Calculated properties

r2SCAN gives hexagonal CuPdBa$_{2}$P$_{2}$ [P$\bar{6}$m2, No. 187] an absorption cross section per particle volume (C$_{abs}$/V) for a small sphere immersed in water, 400 to 700 nm of 18 μm²/μm³ and an absorption cross section per particle volume (C$_{abs}$/V) for a small sphere immersed in water, 700 to 1350 nm of 10 μm²/μm³.